First-principles data

When Ba₃HfTi₂O₉ [P3̄m1] is calculated with DFT (r2SCAN), the linear pressure coefficient of Eg is 16.8 meV/GPa, the theoretical derivative of the band gap with respect to ln V is -2.97 eV, the theoretical V(∂Eg^dir/∂V) is -1.97 eV and the bulk modulus is 176 GPa.